crystal & space group & functional & result \\
\hline
C18H28MnN6O2S2 & P-1 & r2SCAN+rVV10 & absolute difference between majority- and minority-spin VBM energies 1.19 eV; conduction band edge splitting ΔE$_c$ between spin channels 0.25 eV \\
CuMgAuO$_4$ & #74 & r2SCAN+U & Mg quadrupolar coupling magnitude 1.72 MHz; highest Mg NQR frequency 0.478 MHz \\
La$_2$MnNi$_9$ & #65 & r2SCAN & ρλ along the worst axis 17.3 ×10⁻¹⁶ Ω m²; transport spin polarization 27 % \\
BaB4Se7 & Pmn21 & r2SCAN & elastic stiffness constant C$_{11}$ 98.6 GPa; elastic stiffness constant C$_{12}$ 36.1 GPa; elastic stiffness constant C$_{13}$ 25.0 GPa; elastic stiffness constant C$_{22}$ 123 GPa; elastic stiffness constant C$_{23}$ 15.7 GPa; elastic stiffness constant C$_{33}$ 129 GPa \\
NiPtBi$_6$ & #12 & r2SCAN+rVV10 & N(E$_F$) including spin-orbit coupling 0.59 per eV per atom \\
Li2RhPtCd2In2 & P-4m2 & r2SCAN & average Bader volume per Li atom 3.5 Å3; average Bader volume per Rh atom 22.2 Å3; average Bader volume per Pt atom 25.4 Å3; average Bader volume per Cd atom 19.8 Å3; average Bader volume per In atom 20.9 Å3 \\
EuCm$_3$(PO$_4$)$_4$ & #8 & r2SCAN & electron effective mass along [010] 38 m₀ \\
VMn3Ru4 & Pmmm & r2SCAN & compression modulus 216 GPa \\